DFT results

Task: estimate the LDA+U result for MgZnTe2 (Pmn21).
Answer: theoretical min. direct gap 1.514 eV

Q: What does PBE0@PBE give for a 2D sheet of orthorhombic AgNO2 (Imm2) (1 layer)?
A: The theoretical min. direct gap is 4.023 eV.